TiN(100), initially bare, with N swapped for 2 O at 11.2 nm⁻², recoil ejection of Ti from the surface, kick along the outward normal to the Ti atom, which has 5 Ti-O bonds to the surface and lies 0.44 Å below the highest atom, 0.71 nm² cell at 0 K, one trajectory after a recoil of 11.6 eV by r2SCAN molecular dynamics → maximum restoring force on the Ti atom 4.87 eV/Å, outward normal displacement of Ti at peak force 1.78 angstrom, polar ejection angle θ as the Ti clears the surface 51 degrees, E_∥ of Ti as it clears the surface 0.48 eV, instantaneous kinetic energy of the substrate atoms as the Ti breaks clear 1.51 eV, maximum displacement magnitude among slab atoms when the Ti recoil has just cleared the surface 1.09 angstrom